Simulation summary

formula & space group & theory & result \\
\hline
C1 Mn2 & P6_3/mmc, No. 194 & DFT (r2SCAN) & calculated density 7.769 g/cm^3; ⟨dNN⟩ 1.962 Å; lattice constant a 2.599 Å; unit-cell parameter c 8.908 Å; C-site bond length averaged over the 6 nearest neighbours 1.962 Å \\
Au2 K2 Te4 Ti1 & C222, No. 21 & hybrid DFT (HSE06) & calculated density 6.057 g/cm^3; ⟨dNN⟩ 2.903 Å; lattice constant a 6.212 Å; lattice parameter b 14.61 Å; unit-cell parameter c 6.224 Å; Ti-site bond length averaged over the 4 nearest neighbours 2.613 Å \\
Ti7Pb4 & R-3m & DFT (PBEsol) & calculated density 9.133 g/cm^3; ⟨dNN⟩ 2.784 Å; lattice constant a 5.711 Å; unit-cell parameter c 22.48 Å; mean distance between the Pb site and its first-shell neighbors 2.889 Å \\
Co4 Fe5 Ni1 & P2/m, No. 10 & DFT (PBEsol) & calculated density 8.720 g/cm^3; ⟨dNN⟩ 2.408 Å; lattice constant a 4.034 Å; lattice parameter b 2.720 Å; unit-cell parameter c 10.01 Å; β (conventional cell) 95.74 degrees \\
Hg2BeSeTe2 & P3m1 & DFT (r2SCAN) & calculated density 7.029 g/cm^3; ⟨dNN⟩ 2.587 Å; lattice constant a 4.328 Å; unit-cell parameter c 10.84 Å; Be-site bond length averaged over the 4 nearest neighbours 2.520 Å \\
Cd3 Zr1 & Pm-3m, No. 221 & DFT (r2SCAN) & calculated density 8.394 g/cm^3; ⟨dNN⟩ 3.106 Å; lattice constant a 4.393 Å; Zr-site bond length averaged over the 12 nearest neighbours 3.106 Å \\
Ba5 Mg1 & P-62m, No. 189 & DFT (r2SCAN) & calculated density 3.592 g/cm^3; ⟨dNN⟩ 4.114 Å; lattice constant a 7.462 Å; unit-cell parameter c 6.815 Å; minimum distance from Mg to any other atom 4.118 Å \\
Ag1 Al1 S1 Te1 & I2_12_12_1, No. 24 & DFT (PBEsol) & calculated density 4.909 g/cm^3; ⟨dNN⟩ 2.435 Å; lattice constant a 5.827 Å; lattice parameter b 6.131 Å; unit-cell parameter c 11.16 Å; Ag-site bond length averaged over the 4 nearest neighbours 2.653 Å \\
Co1 Ir4 Pd3 Sr8 & R3m, No. 160 & DFT (PBEsol) & calculated density 6.059 g/cm^3; ⟨dNN⟩ 2.764 Å; lattice constant a 8.626 Å; unit-cell parameter c 23.58 Å; Pd-site bond length averaged over the 3 nearest neighbours 2.547 Å \\
Au1 Ni1 Zr2 & Pmc2_1, No. 26 & DFT (r2SCAN) & calculated density 9.802 g/cm^3; ⟨dNN⟩ 2.685 Å; lattice constant a 4.240 Å; lattice parameter b 5.503 Å; unit-cell parameter c 6.363 Å; Au-site bond length averaged over the 9 nearest neighbours 2.826 Å \\
Li1 Nb1 O6 Sc2 & P2_1/c, No. 14 & hybrid DFT (HSE06) & calculated density 4.302 g/cm^3; ⟨dNN⟩ 1.977 Å; lattice constant a 5.052 Å; lattice parameter b 5.252 Å; unit-cell parameter c 9.551 Å; β (conventional cell) 119.5 degrees \\
Cu2 In3 Ni1 & P3m1, No. 156 & DFT (PBEsol) & calculated density 8.189 g/cm^3; ⟨dNN⟩ 2.553 Å; lattice constant a 3.331 Å; unit-cell parameter c 11.19 Å; Cu-site bond length averaged over the 12 nearest neighbours 2.953 Å \\